Crystal  Symmetry  System  Method  Work function [eV]
LiMg2Sn  Cm  (010) surface, 8.3 Å film  LDA  3.76